Ni₂InSb in Pmn2₁, -1.5% uniaxial strain parallel to [001]; r2SCAN; near-Fermi-level density of states (DOS, window half-width ≈ 0.2 eV) 0.385 states/eV per atom
Ag₂Cu₂Al in Immm, -2.4% biaxial strain parallel to (100); LDA; near-Fermi-level density of states (DOS, window half-width ≈ 0.2 eV) 0.273 states/eV per atom
CdMn₃Te₄ in P3̄m1, pressurized to 6 GPa; PBE; near-Fermi-level density of states (DOS, window half-width ≈ 0.2 eV) 0.413 states/eV per atom; degree of spin polarisation around EF 16.03 %; largest local magnetic moment (spin contribution) 3.769 μB
ScTaTi₄ in F4̄3m, using the ScTaV₄ cell parameters; PBEsol; near-Fermi-level density of states (DOS, window half-width ≈ 0.2 eV) 2.230 states/eV per atom; degree of spin polarisation around EF -3.02 %; largest local magnetic moment (spin contribution) 0.484 μB
Ti2TaWN4 in P3m1; PBE; near-Fermi-level density of states (DOS, window half-width ≈ 0.2 eV) 0.402 states/eV per atom
Ta₃Mo₅ in Pmmm; BLYP; near-Fermi-level density of states (DOS, window half-width ≈ 0.2 eV) 0.543 states/eV per atom
CrNbCSi in R3m; LAK; near-Fermi-level density of states (DOS, window half-width ≈ 0.2 eV) 0.387 states/eV per atom; average vF 4.846 10⁵ m/s; degree of spin polarisation around EF -12.47 %; largest local magnetic moment (spin contribution) 2.184 μB
WNbSe3Te in P3m1, +3% biaxial strain in the (0001) plane, other dimensions held; r2SCAN+rVV10; near-Fermi-level density of states (DOS, window half-width ≈ 0.2 eV) 0.516 states/eV per atom